Computed values

With LAK on r2SCAN geometries, we obtain for Cl-doped SnO2 (P42/mnm, 1.04% of O sites substituted, 5.7×10²⁰ cm⁻³) (periodic array of neutral dopants, at the undoped r2SCAN lattice, site symmetry mm2, no spin-orbit coupling) (remark: not checked against measurements; another form is close in energy, and other methods may prefer it) a Fermi level above the conduction band edge of 0.852 eV.
With HSE06 on r2SCAN geometries, we obtain for Si3Ge (P-4m2) with a substitutional Sb concentration of 7.5×10²⁰/cm³ (6.25% of Ge lattice sites) (ordered alloy, periodic array of neutral dopants, at the undoped r2SCAN lattice, no spin-orbit coupling) (remark: not checked against measurements) a Fermi level above the conduction band edge (undoped host with as many electrons in rigid bands) of 0.404 eV and a density of states at the Fermi level (undoped host with as many electrons in rigid bands) of 4.1e+21 per eV per cm³.
Calculations on crystalline germanium (Fd-3m) with 3.4×10²⁰ cm⁻³ of phosphorus impurities occupying 0.781% of the lattice sites (periodic array of neutral dopants, at the undoped r2SCAN lattice, no spin-orbit coupling, conduction band edge taken at L) with DFT-r2SCAN (remark: not checked against measurements; the Fermi level is uncertain; the sampled k-points may miss some valleys) yield a Fermi level above the conduction band edge of 0.294 eV.
With DFT-r2SCAN, we obtain for InP (F-43m) with Si on 3.7% of the In sites (7.3×10²⁰ cm⁻³) (periodic array of neutral dopants, at the undoped r2SCAN+rVV10 lattice, no spin-orbit coupling) (remark: not checked against measurements; the sampled k-points may miss some valleys) a Fermi level above the conduction band edge (undoped host with as many electrons in jellium) of 0.945 eV.
With TASK on r2SCAN geometries, we obtain for P63mc ZnO containing 1.2×10²¹ cm⁻³ of Sb_Zn substitutional defects (2.78% of Zn sites) (periodic array of neutral dopants, at the undoped r2SCAN lattice, site symmetry 3m, no spin-orbit coupling) (remark: not checked against measurements; another form is close in energy, and other methods may prefer it) a Fermi level above the conduction band edge of 0.796 eV.
With DFT-r2SCAN, we obtain for GaAs (F-43m) with Ge on 1.56% of the Ga sites (3.4×10²⁰ cm⁻³) (periodic array of neutral dopants, at the undoped r2SCAN lattice, no spin-orbit coupling) (remark: not checked against measurements; the Fermi level is uncertain; the sampled k-points may miss some valleys) a Fermi level above the conduction band edge of 0.712 eV.
With DFT-r2SCAN, we obtain for SnO2 (P42/mnm) with P on 4.17% of the Sn sites (1.1×10²¹ cm⁻³) (periodic array of neutral dopants, at the undoped r2SCAN lattice, no spin-orbit coupling) (remark: not checked against measurements) a Fermi level above the conduction band edge (undoped host with as many electrons in jellium) of 1.297 eV.
Calculations on 2H-MoS2 (P63/mmc) with Re on 12.5% of the Mo sites (2.3×10²¹ cm⁻³) (bulk layered crystal, periodic array of neutral dopants, at the undoped r2SCAN+rVV10 lattice, no spin-orbit coupling) with r2SCAN on r2SCAN+rVV10 geometries (remark: not checked against measurements) yield a Fermi level above the conduction band edge (undoped host with as many electrons in rigid bands) of 0.196 eV and a density of states at the Fermi level (undoped host with as many electrons in rigid bands) of 2e+22 per eV per cm³.
With DFT-r2SCAN, we obtain for Cl-doped SnO2 (P42/mnm, 3.12% of O sites substituted, 1.7×10²¹ cm⁻³) (periodic array of neutral dopants, at the undoped r2SCAN lattice, site symmetry mm2, no spin-orbit coupling) (remark: not checked against measurements; another form is close in energy, and other methods may prefer it) a Fermi level above the conduction band edge (undoped host with as many electrons in jellium) of 1.587 eV.
With TASK on r2SCAN geometries, we obtain for the P6₃mc phase of ZnO with 2.08% of its zinc atoms replaced by zirconium (8.8×10²⁰ cm⁻³) (periodic array of neutral dopants, at the undoped r2SCAN lattice, no spin-orbit coupling) (remark: not checked against measurements) a Fermi level above the conduction band edge of 1.383 eV.
Calculations on 3C-SiC (space group F-43m) with 1.56% of the Si atoms replaced by Te (7.6×10²⁰ cm⁻³) (periodic array of neutral dopants, at the undoped r2SCAN lattice, no spin-orbit coupling) with TASK on r2SCAN geometries (remark: not checked against measurements) yield a Fermi level above the conduction band edge (undoped host with as many electrons in jellium) of 0.691 eV.
With TASK on r2SCAN geometries, we obtain for Bi-substituted SiGe (F-43m, 1.56% Bi occupancy on the Ge site, 3.7×10²⁰ cm⁻³) (ordered alloy, periodic array of neutral dopants, at the undoped r2SCAN lattice, no spin-orbit coupling) (remark: not checked against measurements) a Fermi level above the conduction band edge of 0.114 eV.
With LAK on r2SCAN geometries, we obtain for β-Ga2O3:Zr (C2/m, [Zr] = 6.3×10²⁰ cm⁻³, on 1.67% of Ga sites) (periodic array of neutral dopants, site beside 6 O, at the undoped r2SCAN lattice, no spin-orbit coupling) (remark: not checked against measurements) a Fermi level above the conduction band edge (undoped host with as many electrons in rigid bands) of 0.820 eV and a density of states at the Fermi level (undoped host with as many electrons in rigid bands) of 1.4e+21 per eV per cm³.
Calculations on R3m InGaZnO4 with 6.25% of the O atoms replaced by H (3.1×10²¹ cm⁻³) (crystal with Ga and Zn in separate layers, periodic array of neutral dopants, site beside 1 Ga and 3 Zn, at the undoped r2SCAN lattice, no spin-orbit coupling) with LAK on r2SCAN geometries (remark: not checked against measurements) yield a Fermi level above the conduction band edge (undoped host with as many electrons in rigid bands) of 1.952 eV and a density of states at the Fermi level (undoped host with as many electrons in rigid bands) of 3.4e+21 per eV per cm³.
Calculations on hexagonal WS2 (2H, P63/mmc) with 6.25% Br occupancy of the S site (2.3×10²¹ Br atoms/cm³) (bulk layered crystal, periodic array of neutral dopants, at the undoped r2SCAN+rVV10 lattice, no spin-orbit coupling) with LAK on r2SCAN+rVV10 geometries (remark: not checked against measurements) yield a Fermi level above the conduction band edge (undoped host with as many electrons in rigid bands) of 0.268 eV and a density of states at the Fermi level (undoped host with as many electrons in rigid bands) of 1.6e+22 per eV per cm³.
With TASK on r2SCAN geometries, we obtain for InGaZnO4 (R3m) with Al on 4% of the Zn sites (4.9×10²⁰ cm⁻³) (crystal with Ga and Zn in separate layers, periodic array of neutral dopants, at the undoped r2SCAN lattice, no spin-orbit coupling) (remark: not checked against measurements) a Fermi level above the conduction band edge (undoped host with as many electrons in rigid bands) of 0.714 eV and a density of states at the Fermi level (undoped host with as many electrons in rigid bands) of 1.2e+21 per eV per cm³.